Simulation summary

Within SevenNet-l3i5 (machine-learned potential), the neutral O interstitial (O(i)) in TaSiAs (P4/nmm, no. 129) (24-atom cell, from the pure elements) is found to have an E_f of -0.92 eV.
TaWGe2Si2 (0 1 0) (Amm2, no. 38) (9.3 Å film) was studied in DFT (r2SCAN), where its density of states within about 0.2 eV of the Fermi energy equals 0.515 states/eV per atom.
Neutral antisite Mo on the W sublattice (Mo(W)) in WMoSi4 (tungsten molybdenum silicide) (Cmme, no. 67) (36-atom cell) was studied in DFT (PBEsol), where its mean radial displacement of the defect's first coordination shell (positive outward) equals -0.003 Å and its largest displacement of a host atom equals 0.004 Å.
A neutral Si vacancy defect (Vac(Si)) (site 1 of 5) in SnSi5C6 (P3m1, no. 156) (36-atom cell) was studied in AM05 (remark: doubtful: the moment doesn't fit the electron count, so bands are partly filled on this k-mesh), where its calculated largest energy gap near the Fermi level equals 0.273 eV and its calculated HOMO-LUMO energy gap ΔE_HL equals 0.000 eV.
Within DFT (PBE), Al substituting for Zn in BaZnAsF (P4/nmm) (12.5% Al) is found to have a calculated largest energy gap near the Fermi level of 0.215 eV and a calculated HOMO-LUMO energy gap ΔE_HL of 0.000 eV.
Within DFT (PBEsol), the (010) surface of marcasite-type RuTe2 (Pnnm) (12.8 Å film) is found to have a mean NN distance of 2.575 Å, a film thickness measured between the outermost atomic centers of 11.34 Å and a shortest interatomic distance d_min of 2.490 Å.
B3 aluminum phosphide (1 1 0) (5.8 Å film) was studied in PBE0@PBE, where its VBM depth below vacuum equals 6.42 eV.
scandium aluminate (11-20) (R-3, no. 148) (5.0 Å film) was studied in DFT-LDA, where its electron affinity equals 2.92 eV.